Q: What does RPBE ΔSCF on r2SCAN+rVV10 geometries give for a surface Ag atom (bonded to 9 Ag, and to Cl of the adsorbate; level with the adsorbate-free surface's top heavy atom; one of 7 alike) beside the adsorbed product of the step MoCl5 → MoCl4* + Cl* on Ag(111) (clean surface) (coverage 0.87 per nm²) (remark: its lab check passed, but had no case like this; may be in another magnetic state; the product may have lower forms)?
A: The core-level Ag 3d5/2 binding energy (from the Fermi level, calibrated to one measured line) is 367.11 eV and the core-level Ag 3d5/2 binding-energy shift (relative to the substrate's own line) is -1.20 eV.